r2SCAN+rVV10 gives Ag4CuCl5 [R3m, No. 160] a NN Cu–Cl separation of 2.25 Å and a NN Ag–Cl separation of 2.47 Å.